When C7H9CuMo3N5O10 [P21/m] is calculated with r²SCAN+rVV10 shifted to the HSE06 gap, the refractive index in the long-wavelength limit is 1.96, the electronic dielectric constant is 3.84, the RI at 589 nm is 2.02, the zero-frequency electronic birefringence Δn(0) is 0.115, the birefringence at 589 nm is 0.123 and the Abbe value is 20.

We ran r²SCAN+rVV10 shifted to the HSE06 gap on Cs2NbCl5F [I4mm] and found that its refractive index in the long-wavelength limit is 1.75, its electronic dielectric constant is 3.06, its RI at 589 nm is 1.79, its zero-frequency electronic birefringence Δn(0) is 0.022, its birefringence at 589 nm is 0.027 and its photon energy at which the direct absorption coefficient reaches 1 μm⁻¹ is 3.11 eV.

When Ag5Br2PS4 [Amm2] is calculated with r²SCAN shifted to the HSE06 gap, the refractive index in the long-wavelength limit is 2.38, the electronic dielectric constant is 5.68, the RI at 589 nm is 2.52, the zero-frequency electronic birefringence Δn(0) is 0.053, the birefringence at 589 nm is 0.083 and the photon energy at which the direct absorption coefficient reaches 1 μm⁻¹ is 2.82 eV.

We ran r²SCAN shifted to the HSE06 gap on AsCaCuO4 [Imma] and found that its refractive index in the long-wavelength limit is 1.93, its electronic dielectric constant is 3.71, its RI at 589 nm is 1.98, its zero-frequency electronic birefringence Δn(0) is 0.102, its birefringence at 589 nm is 0.147 and its Abbe value is 22.

When ordered KBr0.5Cl0.5 [R-3m] is calculated with r²SCAN+rVV10 shifted to the HSE06 gap, the refractive index in the long-wavelength limit is 1.58, the electronic dielectric constant is 2.50, the RI at 589 nm is 1.60, the zero-frequency electronic birefringence Δn(0) is 0.001, the birefringence at 589 nm is 0.001 and the Abbe value is 43.

We ran r²SCAN shifted to the HSE06 gap on Bi2O8PuTl [C2/m] and found that its refractive index in the long-wavelength limit is 2.69, its electronic dielectric constant is 7.21, its RI at 589 nm is 2.30, its zero-frequency electronic birefringence Δn(0) is 0.448, its birefringence at 589 nm is 0.677 and its photon energy at which the direct absorption coefficient reaches 1 μm⁻¹ is 1.34 eV.

We ran r²SCAN shifted to the HSE06 gap on NaCl2F8 [C2/c] and found that its refractive index in the long-wavelength limit is 1.98, its electronic dielectric constant is 3.93, its RI at 589 nm is 1.55, its zero-frequency electronic birefringence Δn(0) is 0.266, its birefringence at 589 nm is 1.981 and its photon energy at which the direct absorption coefficient reaches 1 μm⁻¹ is 1.31 eV.

When CdTiO3 [Pmc21] is calculated with r²SCAN shifted to the HSE06 gap, the refractive index in the long-wavelength limit is 2.33, the electronic dielectric constant is 5.44, the RI at 589 nm is 2.43, the zero-frequency electronic birefringence Δn(0) is 0.023, the birefringence at 589 nm is 0.025 and the Abbe value is 19.